crystal & space group & case & functional & result \\
\hline
Ga6RhSr2 & P-3m1 & - & PET-MAD-S 1.6 (machine-learned potential) & E_form -0.52 eV per atom \\
W3NbS6Se2 & Imm2 & vanadium on the tungsten site (next to 6 S), 1 out of 6 & r2SCAN+D3(BJ) & cell parameter a 3.246 Å; lattice constant b 24.80 Å; lattice parameter c 5.611 Å; mean dopant–neighbour distance over the 6 closest atoms 2.376 Å; volume change per atom -0.428 % \\